Simulation summary

When the removal of one surface atom as SiCl(g) on initially bare 4H-SiC(11-20), after adsorbing 0.9 HCl per nm² (1.07 nm² cell) is calculated with RPBE//r²SCAN+rVV10 (remark: not checked against measurements; an upper bound), the removal energy of the most easily removed site found, with surface species providing any ligands is 7.28 eV.

We ran PBEsol ΔSCF on r²SCAN+rVV10 geometries on an Al atom (bonded to O and 2 C, and to N of the surface) of intact adsorbed AlMe2(OiPr) on bare cubic TaN(100), distorted (coverage 0.65 per nm²) (remark: its lab check passed, but had no case like this; the thin slab distorts; the surface is metastable, as it has a lower form; the slab is probably too thin, so it may be 0.4 eV off; its calibration, in a metal, may not carry over) and found that its Al 2p3/2 core-level binding energy relative to E_F (calibrated against one experimental peak) is 73.88 eV.

When the band of the Si-O stretch of OH bonded to Si (mixed with the bend of OH bonded to Si; motion of the slab's own bonds; 2 modes per cell) at the reacting site after the step O-H* + SiMe3(NMe2) → O-SiMe3* + HNMe2 on Si₀.₅Ge₀.₅(100) in which the dimer Si carries OH and the dimer Ge carries H, alternating sides along the row (lateral cell size 1.2 nm²) is calculated with DFT (PBEsol) (remark: not checked against measurements; one random arrangement of the alloy; the product may have lower forms; rough, from few k-points), the integrated IR absorption intensity per cell, summed over both in-plane polarisations is 200 km/mol.

We ran DFT (r2SCAN) on a pair made of lanthanum at the hafnium position and the oxygen vacancy (La_Hf–V_O) in HfZrO₄ in No. 7 (polar orthorhombic phase, Hf and Zr in alternate (001) planes, charge -1, on the O site with 2 Hf at 2.04 to 2.13 Å and 1 Zr at 2.17 Å, atom: Hf with 6 O at 2.03 to 2.24 Å, 2.2 Å from the defect) (remark: the vacancy's electrons may be shared out unevenly) and found that its ground-state Bader charge of Hf is 2.27 e and its Bader charge difference Δq of Hf (defective minus pristine crystal) is -0.39 e.

When As on Ga's site with added H near the interface of Al2O3 on cation-terminated In0.5Ga0.5As(001) (In₀.₅Ga₀.₅As side of interface 2 with Al₂O₃ (lower In₀.₅Ga₀.₅As(001) face, cation-terminated), distance 9.3 Å) is calculated with HISS (remark: one site in one model; one charge is only metastable; the passivant doesn't stay bonded at the defect; the same calculation in HSE06 missed its lab check), the ε(+1/0) − E_VBM, In₀.₅Ga₀.₅As is 0.92 eV and the ε(+1/-1) − E_VBM, In₀.₅Ga₀.₅As is 0.87 eV.

We ran r²SCAN+rVV10 on an MFM capacitor at V = 0 (film: Pca21 Hf₀.₅Zr₀.₅O₂ (001), both electrodes: W (110)) (N = 8 cation planes, ordered solid solution, bcc W coherently strained to the film, abrupt single-domain slab, P measured from cubic Fm-3m fluorite, one monolayer of Ru in place of the top electrode's first plane, polarized toward the top interface) (remark: not checked against measurements) and found that its mean out-of-plane polar cation–anion off-centring in the bulk material is 0.29 Å.

When the dissociation of adsorbed Si₃H₈ into adsorbed SiH₃SiH₂ and SiH₃ on the Ni/Si-terminated NiSi(111) surface bearing 6.9 Cl atoms per nm² (simulation cell of 1.16 nm² in the surface plane) is calculated with harmonic transition-state theory on optB88-vdW//rev-vdW-DF2 (remark: the same calculation in rev-vdW-DF2 missed its lab check on clean surfaces' barriers; an adsorbed state may be short-lived), the log10 of the forward rate constant in s⁻¹ at 200 °C is -11.4, the log10 of the forward rate constant in s⁻¹ at 300 °C is -7.4 and the log10 of the forward rate constant in s⁻¹ at 400 °C is -4.6.

When the band of the Hf-N stretch of NH2 bonded to Hf (mixed with the motion of the slab's own bonds; one mode per cell) at the reacting site after the step N-H* + N-Hf(NH2)3* → (N)2Hf(NH2)2* + NH3 (earlier: HfCl4 binds at N-H and loses Cl as HCl, then NH3 replaces the grafted group's Cl with NH2, releasing HCl (three times)) on β-Si₃N₄(0001) with NH₂ and NH coverages of 6.0 and 6.0 nm⁻² (lateral cell size 1.5 nm²) is calculated with DFT (PBEsol) (remark: the product may have lower forms), the mean length of the bonds involved in the stretch is 2.065 Å.

We ran binary-encounter-Bethe (BEB) theory on G0W0 levels//ωB97X-D3(BJ) on gaseous In(tBu)3 (name: tris(tert-butyl)indium) (remark: not checked against measurements) and found that its total ionisation cross section σ_ion for 8 eV electrons is 0.0731 Å², its total ionisation cross section σ_ion for 10 eV electrons is 0.973 Å², its total ionisation cross section σ_ion for 12 eV electrons is 2.15 Å², its total ionisation cross section σ_ion for 15 eV electrons is 6.29 Å², its total ionisation cross section σ_ion for 20 eV electrons is 15.7 Å² and its total ionisation cross section σ_ion for 30 eV electrons is 29.0 Å².

We ran PBEsol on r²SCAN geometries on an added Ta atom in a-Al₂O₃ (energetically preferred site of each cell, arithmetic mean over cells) (remark: not checked against measurements; a learned potential made the glass; this method may prefer other sites) and found that its (1+/2+) CTL above the VBM is 3.10 eV and its (0/1+) CTL above the VBM is 3.24 eV.

We ran PBEsol on HSE06 geometries on ruthenium at the titanium position (Ru_Ti) in tetragonal SrTiO₃ in No. 140 (charge 0, spin 1, about C1 symmetry, nucleus: Ru with 6 O at 1.90 to 2.01 Å, part of the defect and with the most spin) (remark: some of the distortion may be the host's own) and found that its spin-up minus spin-down electron count in the atom's Voronoi cell is 1.243 electrons.

When a zero-bias junction of FE HfO₂(001) (Pca2_1) with Ti-terminated TiN(111) on both sides (thickness: 10 cation planes, electrodes: TiN (B1) strained to the film, model: abrupt single-domain, P reference: cubic fluorite) is calculated with RPBE on r²SCAN+rVV10 geometries (remark: the same calculation in r2SCAN+rVV10 missed its lab check; includes any change in the interface's bonding), the electron barrier change ΔΦ_n upon polarization switching (away from the electrode minus toward it) is -0.09 eV.

We ran hybrid DFT (HSE06) on cobalt at an interstitial site (Coᵢ) in A-type La₂O₃ (minimum-energy geometry along the jump path) (remark: not checked against measurements) and found that its trace of the relaxation volume tensor for q = +1, E_F at the VBM is 6.5 Å³ and its relaxation volume in charge state +1 with the Fermi level at the conduction band minimum is 7.4 Å³.

We ran HSE06 ΔSCF on r²SCAN geometries on an O atom (of a hydroxyl; neighbours In at 2.08 Å (which has 5 O), In at 2.32 Å (6 O), In at 2.39 Å (6 O); H at 1.013 Å; 1.01 Å from the defect) at interstitial H (charge +1; as a hydroxyl; nearest metals Zn at 2.5 Å, In at 2.6 Å, In at 2.6 Å, In at 2.7 Å and In at 3.1 Å) in amorphous ternary oxide containing indium and zinc in a mole ratio of 1 to 1 (remark: a learned potential made the glass; includes a lasting rearrangement of the glass; without the cell's charged background, about 0.2 eV higher per unit of positive charge) and found that its O 1s XPS binding energy shift vs. the mean over O atoms in the defect-free film is 1.36 eV.

We ran PBEsol ΔSCF on r²SCAN+rVV10 geometries on an S atom (bonded to H and C, and to Ti of the surface) of intact adsorbed EtSH on bare anatase-phase TiO₂ (101) substrate (coverage = 0.86/nm2) (remark: its lab check passed, but had no case like this) and found that its S 2p3/2 BE (vs. E_vac of the adsorbate-free surface, one-point calibration to experiment) is 168.93 eV.

We ran LAK ΔSCF on r²SCAN geometries on an In atom (neighbours O at 2.08, 2.08, 2.11, 2.12 and 2.25 Å; nearest metal Zn at 3.07 Å; 2.55 Å from the defect) at interstitial H (charge +1; as a hydroxyl; nearest metals In at 2.5 Å, In at 2.6 Å, In at 2.7 Å, Ga at 2.7 Å and Zn at 3.0 Å) in non-crystalline In–Ga–Zn oxide with [In]:[Ga]:[Zn] = 5:1:6 (remark: not checked against measurements; a learned potential made the glass; without the cell's charged background, about 0.2 eV higher per unit of positive charge) and found that its In 3d XPS binding energy shift vs. the mean over In atoms in the defect-free film is 0.32 eV.

We ran r²SCAN-D4/SMD//B3LYP-D4 on wet-chemical oxidation of the Si-H bond in SiH₃-H with an aqueous H₂SO₅ solution (extra explicit H2O: 3, etchant: 1 M and preassociated, oxidation: single-step) (remark: this method missed its lab check; B3LYP-D4 and ωB97M-V disagree, so the saddle may be misplaced) and found that its Gibbs free energy of activation ΔG‡ at 25 °C for the greatest climb from the reactants or any previously reached minimum is 88.0 kJ mol⁻¹ and its log10 of the per-bond transition state theory rate in s⁻¹ at 25 °C with 1 M preformed etchant complex is -2.6.

We ran r²SCAN+rVV10//rev-vdW-DF2 on dissociation of adsorbed N₂H₄ into 2 adsorbed NH₂ on Rh(111) at a F precoverage of 11.9 nm⁻² (simulation cell of 1.01 nm² in the surface plane) (remark: the same calculation in rev-vdW-DF2 missed its lab check on clean surfaces' barriers; the layer rearranges into a higher form than its reference, and a lower one may exist; the slab's lower magnetic state isn't used) and found that its reverse activation barrier from the separately adsorbed products is 1.82 eV.

We ran DFT (r2SCAN) on Sc on Hf's site next to interstitial Li in monoclinic HfO2 in P21/c (charge 0) and found that its Bader charge of one O atom 3.2 Å from the defect center is -1.35 e, its Hf Bader charge (mean of 2 atoms, 3.4 Å from defect centre) is 2.64 e, its Bader charge of one O atom 3.6 Å from the defect center is -1.36 e, its Bader charge of one Hf atom 3.7 Å from the defect center is 2.62 e and its Bader charge of one O atom 5.4 Å from the defect center is -1.35 e.

We ran DFT (r2SCAN) on a pair made of nitrogen at the phosphorus position and silicon at the gallium position (N_P–Si_Ga) in GaP (charge -1, Cs symmetry, local vibrational mode: the 4th highest of 8, in a phonon gap) (remark: its lab check passed, but had no case like this) and found that its ²⁸Si→³⁰Si isotope shift of the harmonic frequency for the defect's Si atom is -2.1 cm⁻¹.

We ran DFT (r2SCAN) on an O atom (bonded to 1 Ga and 2 Zn; 3.43 Å from the defect) at interstitial H (charge +1; as a hydroxyl; nearest metals Ga at 2.4 Å, Zn at 2.6 Å, Ga at 2.7 Å, Ga at 2.9 Å and Zn at 3.0 Å) in non-crystalline In–Ga–Zn oxide with [In]:[Ga]:[Zn] = 1:3:2 (remark: not checked against measurements; a learned potential made the glass; without the cell's charged background, about 0.2 eV higher per unit of positive charge; with the core hole its sign may differ) and found that its O 1s BE shift (initial state only) vs. mean O BE of the defect-free film is -0.32 eV and its O 1s binding energy shift in the initial-state approximation, relative to the same atom without the defect is -0.04 eV.

We ran ωB97X-D3(BJ) on the transition state for formation of RuO(SiHCl₂)F₃ and HF from RuOF₄ and SiH₂Cl₂ by homogeneous vapor-phase silylation (S = 0 pathway) and found that its length of the breaking Ru–F bond is 2.02 Å, its order of the breaking ruthenium-fluorine bond from Mayer analysis is 0.54, its length of the breaking H–Si bond is 1.72 Å, its order of the breaking hydrogen-silicon bond from Mayer analysis is 0.37, its d(Ru–Si) of the forming bond is 2.77 Å and its MBO of the forming Ru–Si bond is 0.45.

When the oxygen vacancy (V_O) with adjacent aluminum-for-hafnium substitution (2 Al for 2 Hf) near the interface of amorphous InGaZnO₄ with amorphous HfO₂ (distance from interface 1 into the amorphous HfO₂: 0.0 Å) is calculated with TASK (remark: one site in one model; shallow levels aren't counted; the defect moves or rebonds away from this site; includes a wider rearrangement of the stack), the preferred charge state for a Fermi level at the valence band top of amorphous InGaZnO₄ is 2 e and the thermodynamically stable charge state for E_F at the a-InGaZnO₄ CBM is 0.00 e.

When an H atom (neighbours Zn at 1.73 Å (which has 4 O), In at 1.77 Å (4 O); nearest O at 2.38 and 2.48 Å) at an O vacancy with one H 2.7 Å away (charge -1; as H on metal; the missing O was bonded to 1 In and 2 Zn; the metals nearest to the vacant site are Zn at 1.2 Å, Zn at 1.8 Å, In at 2.3 Å, Ga at 2.9 Å and Ga at 2.9 Å) in a-InGaZnO₄ is calculated with HSE06 on r²SCAN geometries (remark: such values missed their lab check, which had only other elements; a learned potential made the glass; metals trap two of the electrons, and in HSE06 such forms are almost never as stable as charge +1), the ²H quadrupole coupling C_Q (eQV_zz/h) is 0.089 MHz and the asymmetry parameter η of the electric field gradient tensor is 0.04.